First-principles data

## reaction Rh(CH2CHCH2)(CO)2* + H* → Rh(CO)2* + CH3CHCH2* on Si-terminated MnP-type RhSi(011) (axes b < a < c) precovered with 12.6 H per nm², in-plane cell area 1.58 nm²
RPBE//rev-vdW-DF2 results
remark: the layer rearranges into a higher form than its reference, and a lower one may exist; the barrier may be too low, as DFT didn't follow the whole path; DFT didn't follow the whole path
transition-state energy relative to the separately adsorbed reactants: 1.00 eV